Computed values

Crystal	Space group	Functional	Result
Ca₂Pd₃Sn₄	Cmce	DFT (r2SCAN)	E_f -0.66 eV/atom
Y₃Rh₉Sn₃Ge₂	P-62m	DFT (r2SCAN)	per-atom electron population of the occupied Sn(5p) states 2.6; DOS-weighted average of E − EF over occupied Sn 5p states -3.75 eV; per-atom electron population of the occupied Ge(4s) states 1.3; DOS-weighted average of E − EF over occupied Ge 4s states -10.13 eV; per-atom electron population of the occupied Ge(4p) states 2.7; DOS-weighted average of E − EF over occupied Ge 4p states -4.38 eV
BaCuO2	Cmcm	hybrid DFT (HSE06)	size of the largest magnetic moment inside any copper atomic sphere 0.65 μ_B
Nb4VMo5	P4/mmm	DFT (r2SCAN)	lightness (L*) 80; redness (a*) 0.00; CIE b* -1; CIELAB chroma C* 1
CaPd₃PtB	P6/mmm	DFT (r2SCAN)	E_f -0.57 eV/atom
ScMgPdPt	F-43m	DFT (r2SCAN)	Drude plasma frequency 6.35 eV; root-mean-square Fermi velocity 6.73 ×10⁵ m/s; resistivity–mean free path product (ρλ) 9.02 ×10⁻¹⁶ Ω m²
Ti₂IrB₂	P4/mbm	DFT (r2SCAN)	lightness (L*) 77; redness (a*) 6; CIE b* 6; CIELAB chroma C* 9
trisodium arsenide (Na₃As)	P6₃cm	DFT (r2SCAN)	CBM effective mass 0.11 m0